{"compound": "Hf3Co4Ga", "space_group": "P4/mmm", "method": "r2SCAN", "remark": "doubtful", "formation energy from the elements [eV atom⁻¹]": -0.40}
{"compound": "monoclinic NbSBr2", "space_group": "C2", "method": "r2SCAN+D3(BJ)", "formation energy from the elements [eV atom⁻¹]": -1.15}
{"compound": "orthorhombic Ti3TeSe", "space_group": "Cmcm", "method": "LDA", "remark": "doubtful: it includes the strain energy of another functional's geometry", "formation energy from the elements [eV atom⁻¹]": -0.77}
{"compound": "rhombohedral Hf2V3Rh", "space_group": "R-3m", "method": "OFR2", "formation energy from the elements [eV atom⁻¹]": -0.37}